First-principles data

DFT-HSE06 gives InBiO2 (space group P6_3/mmc) ((11-20) in-plane biaxial strain of -1.2%) a minimum optical phonon frequency ω_min at the Γ point (imaginary modes negative) of 35.30 1/cm.

DFT-PBEsol gives MgHgZn2Se4 (space group R3m) a V/N of 24.8 Å^3/atom.

r2SCAN+D3(BJ) gives In2Ga2STe3 (space group Pm) a formation energy per atom of -0.47 eV atom⁻¹.

DFT-PBEsol predicts that cubic strontium fluoride (initial structure: fluorite) has a calculated electronic band gap of 6.90 eV.

DFT-r2SCAN predicts that GeSiO4 (space group Cmmm) (+0.8% biaxial strain in the (010) plane) has a cell length a of 6.096 angstrom, a unit-cell edge length b of 6.099 angstrom, a c-axis length of 2.798 angstrom, a density ρ of 5.258 g/cc, a mean nearest-neighbour distance of 1.815 angstrom and a shortest Si nearest-neighbour distance of 1.801 angstrom.

BEEF-vdW predicts that MgLi2SnSSe3 (space group Cm) has a V/N of 25.3 Å^3/atom.

PET-OMAD-S (machine-learned potential) predicts that WAl5 (space group R-3c) has a V/N of 15.2 Å^3/atom.

MACE-MPA-0 (machine-learned potential) predicts that Ca3Sc4O9 (space group R3) has a bulk modulus B0 of 126 GPa.

PET-OMAD-S (machine-learned potential) predicts that Pb2MgSnS4 (space group P2/m) (remark: without LO-TO splitting) has an ω_max(Γ) of 254 1/cm.

DFT-PBEsol predicts that antimony(V) selenide (space group Fdd2) has a formation energy per atom of -0.03 eV atom⁻¹.

DFT-HSE06 predicts that Ti2W (space group Cmcm) (remark: doubtful: the k-mesh, or the interpolation on it, may be too coarse) has an average DOS within approximately ±0.2 eV of the Fermi level of 0.741 states/eV per atom.

DFT-HSE06 gives Lu3ScN2O3 (space group Cm) a calculated electronic band gap of 3.22 eV.

HSE06+D3(BJ) predicts that HfTiSe2Te2 (space group Pm) has an average DOS within approximately ±0.2 eV of the Fermi level of 0.191 states/eV per atom.

DFT (LDA) predicts that Ge3S4Te2 (space group P-3m1) has a V/N of 20.8 Å^3/atom.

DFT-PBEsol gives Ca3MgSe4 (space group Imm2) a mean electronic dielectric constant ε∞ of 4.758 and a directionally averaged long-wavelength refractive index of 2.181.

optPBE-vdW gives CaPtNiSi2 (space group I-4m2) a formation energy per atom of -0.75 eV atom⁻¹.

DFT-r2SCAN predicts that Y6Co4NiPd (space group I4/mmm) (-1.2% uniaxial strain parallel to [100]) has a minimum optical phonon frequency ω_min at the Γ point (imaginary modes negative) of 69.77 1/cm.

PET-OMat-S (machine-learned potential) predicts that Ti2Ni2Si (space group Immm) has a minimum optical phonon frequency ω_min at the Γ point (imaginary modes negative) of 141.8 1/cm.

SevenNet-0 (machine-learned potential) predicts that Ba2N2H (space group C2/c) (+2% equibiaxial strain in (001), other strain components zero) has a minimum optical phonon frequency ω_min at the Γ point (imaginary modes negative) of 61.59 1/cm.

HSE12s gives CaZn2Si (space group R-3m) a calculated electronic band gap of 0.00 eV.

DFT-r2SCAN predicts that In6P4SbAs (space group Cm) (-1.5% biaxial strain in the (010) plane) has a cell length a of 21.88 angstrom, a unit-cell edge length b of 4.323 angstrom, a c-axis length of 7.299 angstrom, a density ρ of 5.149 g/cc, a mean nearest-neighbour distance of 2.565 angstrom and a shortest Sb nearest-neighbour distance of 2.723 angstrom.

PBEsol+D3(BJ) predicts that Cu2InAlOSe3 (space group P1) (remark: doubtful: the gap is so narrow that the bands may be crossed or inverted) has a calculated electronic band gap of 0.02 eV.

HSE06+D3 gives SiF4 (space group I-43m) (remark: without LO-TO splitting) an ω_max(Γ) of 986 1/cm.

EAM (force field) predicts that CuAl2-type Ta2Ni ((100) in-plane biaxial strain of -1%) has a minimum optical phonon frequency ω_min at the Γ point (imaginary modes negative) of 75.63 1/cm.

DFT-PBEsol gives Ni6Au3Zn2Cu (space group C2/m) a bulk modulus B0 of 190 GPa.

DFT-HSE06 predicts that Hf3ZrTi2Au3Cu3 (space group Cmm2) (+1.2% uniaxial strain parallel to [001]) has an average DOS within approximately ±0.4 eV of the Fermi level of 0.429 states/eV per atom, an energy relative to the unstrained structure of 0.942 meV per atom and a uniaxial tensile stress (negative in compression) of 1.392 GPa.

DFT-HSE06 predicts that NbTa3 (space group Immm) (P = 8 GPa) has an average DOS within approximately ±0.2 eV of the Fermi level of 1.017 states/eV per atom and a ⟨vF⟩ of 5.466 10⁵ m/s.

TASK gives Zn4Se3Te (space group Pmm2) a calculated smallest direct gap of 2.251 eV.

PET-MAD-S 1.6+D3(BJ) (machine-learned potential) gives Ba2HFI2 (space group P-4m2) (remark: without LO-TO splitting) an ω_max(Γ) of 765 1/cm.

PET-OMAD-S (machine-learned potential) gives CaIr2SiPb (space group I4mm) a formation energy per atom of -0.47 eV atom⁻¹.

DFT-PBEsol predicts that rock-salt BaO (space group Fm-3m) (+2.4% uniaxial strain along [001]) has an energy relative to the unstrained structure of 3.652 meV per atom and a uniaxial tensile stress (negative in compression) of 2.262 GPa.

PET-MAD-S 1.6 (machine-learned potential) gives K3RbF8 (space group Immm) a V/N of 17.1 Å^3/atom.